Compound & Symmetry & Case & Theory & Remark & Result \\
\hline
(100)-oriented Ba2Ag3Se2S2 surface & I4/mmm, tetragonal & thickness t = 9.5 Å & DFT-PBEsol & - & D(E) averaged from about 0.2 eV below to about 0.2 eV above EF 0.289 states/eV per atom \\
Ag2Ga2SeTe3 & C2, monoclinic & - & DFT-HSE06 & - & calculated bandgap energy 1.21 eV \\
(100)-oriented Be2SnSiP4 surface & I-4, tetragonal & thickness t = 13.1 Å & DFT-PBEsol & - & E_surf 1.18 J m⁻² \\
BaZrO3 & I4/mcm & Co substituting for Zr, 1 in 6 & DFT-r2SCAN & doubtful: the moment doesn't fit the electron count, so bands are partly filled on this k-mesh & net μ_spin per cell 4.875 μ_B; maximum spin magnetic moment on a single atom 3.220 μ_B \\
TiVO4 & Pca21, orthorhombic & Cr(V), doped with 12.5% chromium & mBEEF & doubtful: the cells may differ in a second way, such as a distortion that only some of them made, so their differences needn't come from the stated change & calculated width of the largest electronic gap close to EF 0.610 eV; calculated energy gap between occupied and unoccupied states 0.610 eV \\
(11-20)-oriented La2Ni2GeSi surface & P-6m2, hexagonal & thickness t = 8.1 Å & HISS & - & work function φ 3.65 eV \\
TiSiC2 & P-4m2, tetragonal & - & DFT-r2SCAN & - & enthalpy of formation -0.19 eV per atom \\
LaYTa2O8 & C2, monoclinic & Zr(Ta) (site 1 of 2), 1 of 4 replaced & DFT-PBEsol & - & substitution energy 1.22 eV \\